{"compound": "a shorted capacitor of wurtzite Al0.67Sc0.33N (0001) between Nb(111) electrodes", "system": "8 cation planes thick, ordered alloy with zigzag chains of the rarer cation, bcc Nb strained to fit the film, abrupt single-domain model", "method": "r2SCAN+rVV10", "remark": "not checked against measurements; the electrode is strained by up to 5.3%", "P_z(mid-film structure) − P_z(layered hexagonal) at zero field [μC/cm²]": 106.0, "electric flux density D at mid-thickness of the film [μC/cm²]": 105.3, "out-of-plane strain at the film center relative to bulk with the same in-plane lattice parameters [%]": 0.0}